First-principles data

Task: estimate the r2SCAN with spin-orbit coupling result for trigonal BiTeI [P3m1, no. 156].
Answer: r2SCAN+SOC band gap 0.36 eV
When BiTeI (P3m1) is measured, the optical gap is 0.46 eV (light polarised E parallel to c, possibly direct transition).

Q: What does r2SCAN with spin-orbit coupling give for monoclinic indium gallium arsenide (InGa$_2$As$_3$) [Cc, no. 9]?
A: The r2SCAN+SOC band gap is 0.56 eV.